## Nb2V3Al [R-3m], -2.4% biaxial strain in the (11-20) plane
HSE12s results
calculated band gap: 0.00 eV

## ZrRhP [F-43m]
MS0 results
calculated band gap: 1.70 eV

## BaPdGa [P-6m2]
HISS results
calculated band gap: 0.00 eV

## Ca2MgTe3 [Cmcm]
DFT-PBEsol results
calculated band gap: 1.82 eV

## CdZn5S4Se2 [P3m1]
DD-PBE0 results
calculated band gap: 1.98 eV

## VMo2S3Se3 [P3m1]
rVV10+SOC results
calculated band gap: 0.00 eV

## Ta2AuAl [Cmm2], on the lattice of Ta2AuZn
DFT-PBEsol results
calculated band gap: 0.00 eV

## chalcopyrite AgInTe2, ε_biax = -2.4% in the (100) plane, all other strains zero
GW (G₀W₀@HSE06) results
calculated band gap: 1.20 eV
experiment: unstrained AgInTe2 (I-42d): band gap 0.99 eV (300 K, indirect, absorption)

## MgCuGa [I4mm]
DFT-HSE06 results
calculated band gap: 0.00 eV

## Y2ZrO3 [I4/mmm]
DFT-HSE06 results
calculated band gap: 0.00 eV

## FrAu2CuSe2 [C2/m], in the FrAu2CuS2 lattice
TASK results
calculated band gap: 2.23 eV

## MgZr3N [Pm-3m], on the lattice of MgTi3N
DFT-r2SCAN results
calculated band gap: 0.00 eV